According to r²SCAN+rVV10, a 2D sheet of Br4CdGe [C2/m, No. 12] (2 layers thick) has an ionization energy of 6.65 eV.